Simulation summary

Crystal & Symmetry & Theory & Result \\
\hline
BaCo2Al9 & P6/mmm & r2SCAN & permittivity at 633 nm (ε1) 2.9; permittivity at 633 nm (ε2) 33 \\
monoclinic Ni$_2$(TeO$_3$)Cl$_2$ & P2$_1$/m & r2SCAN+U+rVV10 & electrons per atom (filled shells, Ni 3d) 8.2; band centre from the valence band top (filled shells, Ni 3d) -3.23 eV; electrons per atom (filled shells, Te 5s) 1.4; band centre from the valence band top (filled shells, Te 5s) -8.45 eV; electrons per atom (filled shells, Te 5p) 1.9; band centre from the valence band top (filled shells, Te 5p) -4.55 eV \\
tetragonal RbAmSe$_4$ & P4/nbm & r2SCAN+rVV10 & sizes of spin moments (with spin-orbit coupling, Am) 5.87 μB; net spin moment (with spin-orbit coupling) 5.89 μB per formula unit \\
rhombohedral Ti$_3$IrSe$_6$ & R$\bar{3}$ & r2SCAN & resistivity times mean free path along worst axis 33.6 ×10⁻¹⁶ Ω m² \\
monoclinic K$_2$MnF$_5$·H$_2$O & P2$_1$/m & r2SCAN+U & bulk over shear modulus 1.86; longitudinal sound speed 3.57 km/s; transverse sound speed 2.00 km/s; mean sound speed 2.23 km/s; Debye temperature 279 K; minimum lattice thermal conductivity 0.75 W/(m K) \\
rhombohedral BaBi$_2$SnS$_6$ & R3 & r2SCAN+rVV10 & density 5.28 g/cm³ \\
trigonal Mg$_2$PdAl$_6$ & P$\bar{3}$m1 & r2SCAN & volume 17.8 Å³/atom \\
monoclinic C$_6$H$_8$CuIN$_2$ & P2$_1$/c & r2SCAN+rVV10 & bulk modulus 20 GPa \\